First-principles data

## ordered Hf0.5Zr0.5Si in Pmc2_1, (010) plane strained biaxially by +0.8%
DFT-PBE results
electronic DOS in a window of about ±0.2 eV centered on the Fermi energy: 0.251 states/eV per atom
E_strained − E_unstrained: 2.049 meV per atom
mean in-plane stress σ_∥ (positive = tensile): 2.369 GPa